1. mercury aluminum chloride (Hg3AlCl4) [P-1]: r²SCAN+D4 V/N 27.3 Å³ per atom
2. CrN [P63mc]: PBE G 209 GPa, Young's modulus (Y) 503 GPa; vs observed: CrN (Fm-3m): Young's modulus = 400 GPa (298 K)
3. MoO3-II [P21/m]: r²SCAN+U E_form -1.87 eV/atom; vs observed: MoO3 (orthorhombic, Pnma): formation enthalpy = -745 kJ/mol (298 K)
4. Li2EuSiO4 [I-42m]: PBE net magnetization 0.88 Bohr magnetons per atom
5. Sc3Ni2ZnAl3 intermetallic [P-6]: r2SCAN V/N 16.3 Å³ per atom
6. praseodymium bismuth telluride (PrBiTe) [P4/nmm]: r2SCAN (remark: 4f moments left out) net magnetization 0.00 Bohr magnetons per atom
7. Pt2GeSi [Pmn2_1]: r2SCAN density 12.94 g/cm3, E_compound − E_competing phases 17 meV atom⁻¹, cohesive energy (E_coh) 5.55 eV/atom, total DOS at the Fermi energy 0.22 per eV per atom
8. erbium iridium silicide (ErIr2Si) [I4_1/amd], NM calculation: PBE compression modulus 179 GPa
9. CoPt4SnSe12 [C2/m], no spin: r²SCAN+rVV10 V/N 21.4 Å³ per atom
10. vanadium molybdenum fluoride (VMoF6) [P312]: r²SCAN+U density 4.34 g/cm3
11. thallium nickel chloride (TlNiCl3) [Pm-3m]: r²SCAN+U largest local moment 1.65 Bohr magnetons, spontaneous magnetization 0.00 T, magnetic energy difference ΔE = E_other − EFM (lowest-energy other order) -134 meV per magnetic atom
12. EuPtIn intermetallic [Pnma]: PBE V/N 23.8 Å³ per atom
13. cubic perovskite CsCaBr3: r²SCAN+rVV10 compression modulus 24 GPa
14. potassium lithium nickel selenide (KLiNiSe2) [I-4m2]: r²SCAN+rVV10 V/N 21.6 Å³ per atom
15. rubidium manganese sulfide (Rb2Mn3S4) [Ibam]: r2SCAN calculated min. direct gap 2.36 eV
16. actinium nickel palladium oxide (Ac2NiPdO6) [R-3]: PBE+U largest local moment 1.67 Bohr magnetons, spontaneous magnetization 0.00 T, magnetic energy difference ΔE = E_other − EFM (lowest-energy other order) -23 meV per magnetic atom
17. NiPt(CN)4 [Cmmm]: r2SCAN density 3.46 g/cm3, E_compound − E_competing phases 259 meV atom⁻¹, cohesive energy (E_coh) 5.77 eV/atom
18. TlPS3 [Immm]: PBE E_form -0.34 eV/atom
19. Mg16NbAl12 intermetallic [I-43m]: r2SCAN V/N 19.2 Å³ per atom
20. calcium lanthanum hydride (CaLaH5) [P4/mmm]: r²SCANh E_form -0.61 eV/atom
21. Cs2CrCl4F2 [C2/m]: r²SCAN+U+rVV10 V/N 27.0 Å³ per atom
22. Gd5Pd2Bi [I4/mcm]: r2SCAN net magnetization 4.95 Bohr magnetons per atom
23. lanthanum gold ruthenium oxide (La2AuRuO6) [Pnnm]: r2SCAN calculated bandgap energy 0.95 eV
24. rubidium potassium telluride (Rb2K4Te3) [I4/mmm]: r2SCAN net magnetization 0.00 Bohr magnetons per atom
25. TiFe intermetallic [Cmmm]: PBE density 6.58 g/cm3, E_compound − E_competing phases 79 meV atom⁻¹, cohesive energy (E_coh) 5.45 eV/atom, total DOS at the Fermi energy 0.35 per eV per atom; vs observed: TiFe (Pm-3m): density = 6.5 g/cm³ (298 K, as-cast)
26. manganese iridium fluoride (MnIrF6) [R-3]: r2SCAN V/N 12.5 Å³ per atom
27. KSi2BS6 [P1], wavelength: 1064: at 1064 nm, r²SCAN carried to HSE06's gap by Miller's rule max. d_eff (phase-matched, λ = 1064 nm) 0.00 pm/V, nonlinear optical figure of merit d²/n³ for phase matching at 1064 nm 0.00 pm²/V², powder d_eff (λ = 1064 nm) 8.45 pm/V, largest nonlinear optical coefficient d at 1064 nm with all waves polarised in the same direction 14.44 pm/V
28. α-ZrSb2: r2SCAN E_form -0.64 eV/atom
29. CdI2-type TiCl2: r2SCAN E_form -1.80 eV/atom; vs observed: formation enthalpy = -123 kcal/mol, or -1.78 eV/atom (298 K)
30. thallium hafnium selenide (Tl2HfSe3) [P2_1/m]: HSE06 calculated bandgap energy 1.03 eV
31. Hg4CdS5 [P3221]: r2SCAN calculated bandgap energy 1.74 eV
32. yttrium indium oxide (YInO2) [P6_3mc], NM calculation: PBE density 5.38 g/cm3, cohesive energy (E_coh) 5.51 eV/atom